compound  space group  case  functional  remark  result
L12 HfRh3  -  -  optB86b-vdW  -  density of states within about 0.4 eV of the Fermi level 0.928 states/eV per atom
Pt2CuAl  Pmmm  neutral Cu vacancy, under +1% of biaxial strain in the (100) plane ({110} on the underlying tetragonal axes), 32-atom cell  GGA-PBE  -  density of states within about 0.4 eV of the Fermi level 0.274 states/eV per atom
B20 PtAl  -  neutral platinum vacancy (VPt), simulation box of 32 atoms  GGA-PBEsol  doubtful  density of states within about 0.4 eV of the Fermi level 0.199 states/eV per atom
Hf3TaS3Se5  -  Cl substituting for S (site 3 of 3) in a sheet, 11.1% Cl  DFT-LDA  doubtful: the cells may differ in a second way, such as a distortion that only some of them made, so their differences needn't come from the stated change  density of states within about 0.4 eV of the Fermi level 0.263 states/eV per atom
Fe2Pd3Pt3  Fmm2  -  GGA-PBE  -  density of states within about 0.4 eV of the Fermi level 0.965 states/eV per atom; spin polarisation near the Fermi level -19.65 %; largest spin moment on one atom 3.144 μB; energy of mixing from FePd3 and FePt3 in the Pmmm structure -32.82 meV/atom
HfWTi2O8  #35  -  RPBE  -  density of states within about 0.4 eV of the Fermi level 0.349 states/eV per atom; spin polarisation near the Fermi level 48.83 %; largest spin moment on one atom 0.763 μB
KFe2As2  #139  neutral iron vacancy (VFe), simulation box of 25 atoms  GGA-PBEsol  -  density of states within about 0.4 eV of the Fermi level 0.707 states/eV per atom; spin polarisation near the Fermi level -32.69 %; net spin moment of the cell 4.085 μB; largest spin moment on one atom 1.385 μB
GeSi4C4Sn  #156  -  GFN1-xTB (tight binding)  -  density of states within about 0.4 eV of the Fermi level 0.082 states/eV per atom
Sn4Si4C5Ge3  Pm  N substituting for C (next to 2 Si and 2 Sn), 1 in 10  r²SCAN  -  density of states within about 0.4 eV of the Fermi level 0.115 states/eV per atom
Ru2Br3I3  #38  selenium substituting for iodine (SeI) (site 2 of 2), substituted fraction x = 1/12  PBE+D3(BJ)  -  density of states within about 0.4 eV of the Fermi level 0.684 states/eV per atom
NiIr3  #221  -  GGA-PBEsol  -  density of states within about 0.4 eV of the Fermi level 1.407 states/eV per atom; spin polarisation near the Fermi level -3.09 %; shear modulus (Hill average) 170.1 GPa; Young's modulus (Hill average) 437.1 GPa; highest zone-centre vibration of the computed cell 209.4 cm⁻¹; largest spin moment on one atom 0.617 μB
AuGa2  #140  -  GGA-PBEsol  -  density of states within about 0.4 eV of the Fermi level 0.349 states/eV per atom